PBEsol ΔSCF on r2SCAN+rVV10 geometries run on pristine molybdenum (110) substrate, Cl atom (in Cl3Hf; bonded to Hf, and to Mo of the surface; one of 2 alike) of the adsorbed product of the step HfCl4 → HfCl3* + Cl*, surface coverage 0.89 nm⁻² (remark: its lab check passed, but had no case like this; the product may have lower forms) finished: core-level Cl 2p3/2 binding energy (from the Fermi level, calibrated to one measured line) = 199.23 eV
HSE06 hybrid DFT run on bixbyite In2O3 [Ia-3], vanadium (V, which isn't a vacancy) on In's site, on the 24d site with 6 O neighbours at a mean 2.19 Å, with the pure elements as reservoirs (remark: a hybrid suits this metal reservoir poorly; not checked against measurements) finished: formation energy with Fermi level in mid gap = -3.80 eV, most stable charge with Fermi level in mid gap = 2 e, formation energy with Fermi level at valence band top (charge +2) = -6.40 eV, formation energy with Fermi level at valence band top (charge +1) = -4.86 eV, formation energy with Fermi level at valence band top (charge 0) = -2.60 eV